Compound, Space group, Theory, Density [g/cm³], Mean distance to the nearest neighbour [Å], Lattice constant a [Å], Lattice constant b [Å], Lattice constant c [Å], Β of the conventional cell [°]
magnesium lead zinc telluride (Mg₂PbZnTe₄), Cm, DFT-PBEsol, 5.383, 2.728, 16.00, 4.511, 7.376, 105.5
lithium uranium oxide (Li₃UO₄), P2/c, DFT-PBEsol, 6.219, 2.087, 5.189, 6.361, 5.507, 108.5